Computed values

Formula & Symmetry & Method & Result \\
\hline
Ba$_{3}$SiN$_{3}$ & #64 & r2SCAN+rVV10 & average net Bader charge per Ba atom 1.13 e; average net Bader charge per Si atom 3.07 e; average net Bader charge per N atom -2.15 e \\
MnSeO$_{3}$ & #14 & r2SCAN+U & average net Bader charge per Mn atom 1.59 e; average net Bader charge per Se atom 2.05 e; average net Bader charge per O atom -1.21 e \\
RaCuCmSe$_{3}$ & #63 & r2SCAN+rVV10 & average net Bader charge per Ra atom 1.49 e; average net Bader charge per Cu atom 0.31 e; average QTAIM charge on Cm 1.74 e; average net Bader charge per Se atom -1.18 e \\
CaRu$_{2}$O$_{6}$ & #162 & DFT-r2SCAN & average net Bader charge per Ca atom 1.67 e; average net Bader charge per Ru atom 2.13 e; average net Bader charge per O atom -0.99 e \\
ZrPd$_{12}$In$_{3}$ & #123 & DFT-r2SCAN & average net Bader charge per Zr atom 1.83 e; average net Bader charge per Pd atom -0.36 e; average net Bader charge per In atom 0.84 e \\
BaPd3Sb2 & C2/m & DFT-r2SCAN & average net Bader charge per Ba atom 1.30 e; average net Bader charge per Pd atom -0.40 e; average net Bader charge per Sb atom -0.05 e \\
SrNi$_{3}$As$_{2}$ & #12 & DFT-r2SCAN & average net Bader charge per Sr atom 1.38 e; average net Bader charge per Ni atom 0.00 e; average net Bader charge per As atom -0.69 e \\
PbIn$_{2}$CrF$_{8}$ & #2 & r2SCAN+U & average net Bader charge per Pb atom 1.63 e; average net Bader charge per In atom 1.55 e; average net Bader charge per Cr atom 1.57 e; average net Bader charge per F atom -0.79 e \\
RbTlGeOSeS & #12 & r2SCAN+rVV10 & average net Bader charge per Rb atom 0.84 e; average net Bader charge per Tl atom 0.55 e; average net Bader charge per Ge atom 1.71 e; average net Bader charge per O atom -1.30 e; average net Bader charge per Se atom -0.80 e; average net Bader charge per S atom -1.00 e \\
PdAsS & #31 & DFT-r2SCAN & average net Bader charge per Pd atom 0.15 e; average net Bader charge per As atom 0.42 e; average net Bader charge per S atom -0.56 e \\
NaPdF$_{3}$ & #11 & DFT-r2SCAN & average net Bader charge per Na atom 0.91 e; average net Bader charge per Pd atom 1.13 e; average net Bader charge per F atom -0.68 e \\
C19H13ClN2O2 & P-1 & r2SCAN+rVV10 & average net Bader charge per C atom 0.18 e; average net Bader charge per H atom 0.08 e; average net Bader charge per O atom -1.20 e; average net Bader charge per N atom -0.86 e; average net Bader charge per Cl atom -0.28 e \\